Q: What does PBE give for RhPd (space group P4/mmm, #123) (SL with (m, n) = (1, 1))?
A: The ρ_0 × λ (∥ c) is 3.930 10⁻¹⁶ Ω m².